Crystal; Space group; Functional; Volume [Å^3/atom]
trigonal HgZnSe₂; P3m1, #156; PET-OMAD-S (machine-learned potential); 25.4
orthorhombic Ru₂PtNi; Pmmm, #47; r2SCAN; 13.3
monoclinic CdHgZn₂Se₂S₂; Pm, #6; LDA; 23.0
SrSbSe3; R-3; PBE+D3(BJ); 31.5